First-principles data

Formula	Symmetry	System	Functional	Remark	Result	experiment
diamond cubic Si	Fd-3m	Au on Si's site, net spin 1 μB at charge 0 and 0 μB at charge -1	DD-r2SCAN	the spin is unsure	transition level above valence band (0/-1) 0.62 eV; transition level below conduction band (0/-1) 0.53 eV	Si (Fd-3m): defect level above the valence band 0.63 eV (for Au, acceptor), defect level below the conduction band 0.55 eV (for Au, acceptor level)
wurtzite-structure GaN with 8.33% of its cation sites occupied by In	-	(0001) thin film under +3% biaxial strain, one quasirandom Ga44In4N48 supercell	r2SCAN+rVV10	-	mean Born effective charge of Ga (perpendicular to c) 2.70 e; mean Born effective charge of Ga (along c) 2.79 e; mean Born effective charge of In (perpendicular to c) 2.78 e; mean Born effective charge of In (along c) 2.99 e; mean Born effective charge of N (perpendicular to c) -2.70 e; mean Born effective charge of N (along c) -2.81 e	-
amorphous phase of In-Ga-Zn-O with 1:1:2 cation stoichiometry	-	In atom (bonded to 6 O; 3.75 Å from the defect) at an O vacancy holding two H (charge +2; as one H on metal and a hydroxyl; the missing O was bonded to 1 In and 3 Zn; nearest metals Zn at 2.0 Å, Zn at 2.0 Å, In at 2.1 Å, Zn at 2.4 Å and Zn at 3.6 Å)	r2SCAN	not checked against measurements; a learned potential made the glass; without the cell's charged background, about 0.2 eV higher per unit of positive charge; with the core hole its sign may differ	initial-state In 1s binding-energy shift (relative to its element's mean in the defect-free film) 0.16 eV; initial-state In 1s binding-energy shift (relative to the same atom without the defect) 0.13 eV	-
free pair of neutral vanadium and germanium atoms	-	lowest-lying state found, unrestricted orbitals	scalar-relativistic Hartree-Fock	unlike r2SCAN's	net number of unpaired spins (1 Å apart) 3; net number of unpaired spins (2 Å apart) 1; net number of unpaired spins (2.2 Å apart) 1	-
ZnO	-	N interstitial, charge +1, spin 1, about Cs symmetry, nucleus: Zn with 3 O at 1.92 to 1.93 Å and 1 N at 2.07 Å, 2.07 Å from the atom with the most spin, mean of 2 alike	r2SCAN on HSE06 geometries	the isotropic part lacks core polarization	isotropic ⁶⁷Zn hyperfine coupling a 1.04 MHz; axial ⁶⁷Zn hyperfine coupling b (A∥ = a + 2b) 3.90 MHz	-
SiMe3(OMe) adsorbed on hydroxylated anatase TiO2(001), with 4.7 terminal OH per nm²	-	molecularly adsorbed at 0.78 per nm²	HSE06-D3//r2SCAN+rVV10	not checked against measurements; the real surface's reconstruction is left out	adsorption energy (negative if bound) -0.97 eV	-
2×1 reconstruction of Si(100) saturated with one H per dimer atom, compared against amorphous SiO2 carrying 4.1 OH per nm²	-	initial uptake of (1-ethyl-1,4-cyclohexadiene)(ethylbenzene)ruthenium with no inhibitor, p_precursor = 10 Pa	transition-state theory on r2SCAN+rVV10 (no better than guessing on published processes)	this method missed its lab check on sticking probabilities; first steps on ideal surfaces, not a film's selectivity; one patch of a glass that a learned potential made; the limits are for a further step that takes 1 s or no time; the reference surface relaxed to a lower form; the slab has a lower form; this approach missed its lab check on selectivity; uptake on H-terminated Si is rough; uptake on SiO2 is rough	lower limit of log10 of the uptake rate on H-terminated Si over that on SiO2 (150 °C) -6.7; lower limit of log10 of the uptake rate on H-terminated Si over that on SiO2 (250 °C) -6.7; lower limit of log10 of the uptake rate on H-terminated Si over that on SiO2 (350 °C) -6.2; upper limit of log10 of the uptake rate on H-terminated Si over that on SiO2 (150 °C) -2.3; upper limit of log10 of the uptake rate on H-terminated Si over that on SiO2 (250 °C) 0.5; upper limit of log10 of the uptake rate on H-terminated Si over that on SiO2 (350 °C) 1.4	-
neutral loss of MoOCl from rearranged gaseous Mo(O)HCl⁺ yielding H⁺	-	-	ωB97M-V//ωB97X-D3(BJ)	not checked against measurements	dissociation energy at 0 K 7.92 eV	-
fcc Ir	Fm-3m	Ta migration by the vacancy mechanism, path: the lowest for long-range travel, on Ir's site, paired with a vacancy of Ir	r2SCAN	a rival form or path lies close; the same calculation in PBEsol missed its lab check	migration volume (positive if pressure raises the barrier) 3.4 Å³; slope of the migration barrier with tensile biaxial strain in the (111) plane (minimum over orientations) -174 meV/%; slope of the migration barrier with tensile biaxial strain in the (111) plane (maximum over orientations) -68 meV/%; slope of the migration barrier with tensile strain under uniaxial stress along [100] (minimum over orientations) -203 meV/%; slope of the migration barrier with tensile strain under uniaxial stress along [100] (maximum over orientations) 75 meV/%	-
beta-Si3N4	-	C atom occupying a Si lattice site complexed with a B atom occupying a Si lattice site, charge 0, spin 1/2, about C1 symmetry, nucleus: B with 4 N at 1.56 to 1.80 Å, part of the defect, 4.08 Å from the atom with the most spin	PBEsol on HSE06 geometries	-	isotropic ¹¹B hyperfine coupling a -0.13 MHz; axial ¹¹B hyperfine coupling b (A∥ = a + 2b) 0.26 MHz; quadrupole coupling eQVzz/h of ¹¹B 1.47 MHz; net spin on the atom (in its Voronoi cell) 0.000 electrons	-
a-InGaZnO4 (cooling rate 3 K/ps)	-	O atom (bonded to 2 In and 1 Ga at 1.85 to 2.17 Å), non-defective cell, melt-quench realization 2	LAK on r2SCAN geometries	such values missed their lab check; a learned potential made the glass	quadrupole coupling C_Q of ¹⁷O 3.88 MHz	-
free pair of neutral hydrogen and platinum atoms	-	lowest electronic state found, relative to the separated-atom limit	scalar-relativistic Hartree-Fock	not checked against measurements; lacks spin-orbit coupling, which matters here	interaction energy (1 Å apart) 5.882 eV; interaction energy (1.1 Å apart) 2.224 eV; interaction energy (1.2 Å apart) 0.079 eV; interaction energy (1.3 Å apart) -1.125 eV	-
4H-SiC	P63mc	interstitial B, 4H polytype, charge +2, spin 1/2, about C3v symmetry, nucleus: Si with 4 C at 1.87 to 1.94 Å, 2.46 Å from the atom with the most spin, mean of 3 alike	HSE06	the isotropic part lacks core polarization	principal ²⁹Si hyperfine value (smallest in size) -44.4 MHz; principal ²⁹Si hyperfine value (middle in size) -45.7 MHz; principal ²⁹Si hyperfine value (largest in size) -50.7 MHz	-
(110) SrTiO3/LaAlO3 perovskite SL	-	1 and 1 cation planes in turn, stress-free, space group Pmma, pseudocubic axes a ≤ b, single domain at 0 K and fixed strain	PBEsol	the same calculation in r2SCAN+rVV10 missed its lab check; its symmetry isn't settled; omits the quantum motion that keeps real SrTiO3 non-polar	lowest principal static permittivity 25.3; middle principal static permittivity 51.9; highest principal static permittivity 55.9	-
aqueous conversion of [Sn(NH3)(H2O)5]²⁺ (distorted pentagonal pyramidal, singlet) to [Sn(NH3)(H2O)4]²⁺ (square pyramidal, singlet)	-	H₂O(l) used to balance the equation	PBE0-D3(BJ)/SMD//B3LYP-D4 with no outer waters	not checked against measurements	standard Gibbs energy change at 25 °C -6.2 kJ/mol	-
splitting of SiClOCH3* into CH3O* and SiCl* on the NbSi2(10-12) surface with silicon as the outermost layer	-	-	r2SCAN+rVV10//rev-vdW-DF2	the same calculation in rev-vdW-DF2 missed its lab check; the barrier may be too low, as DFT didn't follow the whole path	activation barrier from the adsorbed reactant 0.17 eV	-